DFT results

We ran MACE-MPA-0 (machine-learned potential) on Cd$_4$S$_3$O (Pm$\bar{3}$m) (remark: doubtful: the cell and its end members may not have kept one structure) and found that its mixing energy relative to CdO and CdS in the Fm$\bar{3}$m structure is 129.9 meV atom⁻¹.